| formula | space group | case | method | cell volume per atom [A^3/atom] |
|---|---|---|---|---|
| monoclinic InGe2TaTe8 | Cm | +1.5% uniaxial strain along [010] | rev-vdW-DF2 | 31.0 |